First-principles data

| Crystal | Case | Method | Remark | Removal energy (at the easiest site found, with any ligands taken from the surface) [eV] |
|---|---|---|---|---|
| mixed H/I-terminated Si(111), made from the one-H-per-top-Si-atom surface by replacing 2.6 H per nm² with I | removal of one surface atom as SiI2(g), in-plane supercell area: 1.15 nm2 | rev-vdW-DF2//r2SCAN+rVV10 | not checked against measurements; an upper bound | 6.52 |
| Si<sub>0.5</sub>Ge<sub>0.5</sub>(100) with 3.3 O atoms per nm² adsorbed onto its 2×1 phase of doubly H-occupied dimers (one H on each atom) | removal of one surface atom as GeO(g), in-plane supercell area: 1.23 nm2 | rev-vdW-DF2//r2SCAN+rVV10 | not checked against measurements; a rebuilt layer, which a real surface needn't reach; an upper bound; one random arrangement of the alloy | 4.27 |
| Cu(100) slab, initially bare, with Br surface coverage of 15.8 atoms per square nanometre | removal of one surface atom as Cu(g), in-plane supercell area: 1.01 nm2 | RPBE//r2SCAN+rVV10 | not checked against measurements; a rebuilt layer, which a real surface needn't reach; an upper bound | 2.87 |
| Al(111) slab, initially bare, with Br surface coverage of 7.3 atoms per square nanometre | removal of one surface atom as AlBr3(g), in-plane supercell area: 0.83 nm2 | r2SCAN+rVV10 | not checked against measurements; a rebuilt layer, which a real surface needn't reach; an upper bound | 1.16 |
| initially bare HfO<sub>2</sub>(-111) (monoclinic phase) + 5.3 HCl/nm² adsorbed | removal of one surface atom as HfCl4(g), in-plane supercell area: 1.31 nm2 | RPBE//r2SCAN+rVV10 | not checked against measurements; a rebuilt layer, which a real surface needn't reach; an upper bound | 2.08 |
| hydroxylated β-Ga<sub>2</sub>O<sub>3</sub>(010) (initially 5.8 terminal and 5.8 bridging OH/nm²) with 5.8 OH/nm² replaced by Cl | removal of one surface atom as GaCl3(g), in-plane supercell area: 1.37 nm2 | rev-vdW-DF2//r2SCAN+rVV10 | not checked against measurements; an upper bound | 3.06 |
| Cl-covered RuAl(110) at a coverage of 8.0 Cl atoms/nm², starting from the clean surface | removal of one surface atom as Ru(g), in-plane supercell area: 1.00 nm2 | RPBE//r2SCAN+rVV10 | not checked against measurements; an upper bound; r2SCAN+rVV10's magnetism here may be an artefact | 5.83 |
| hydroxylated wurtzite ZnO(0001) (5.6 bridging OH/nm²) with 5.5 OH/nm² exchanged for F | removal of one surface atom as ZnF2(g), in-plane supercell area: 1.08 nm2 | RPBE//r2SCAN+rVV10 | not checked against measurements; an upper bound; the polar slab has an unscreened field | 2.58 |
| initially clean anatase TiO<sub>2</sub>(101) after adsorption of 5.2 HBr/nm² | removal of one surface atom as H2O(g), in-plane supercell area: 1.16 nm2 | HSE06//r2SCAN+rVV10 | not checked against measurements; an upper bound | 1.40 |
| H-covered InP(110) at a coverage of 4.1 H atoms/nm², starting from the clean surface | removal of one surface atom as InH3(g), in-plane supercell area: 1.47 nm2 | rev-vdW-DF2//r2SCAN+rVV10 | not checked against measurements; an upper bound | 4.88 |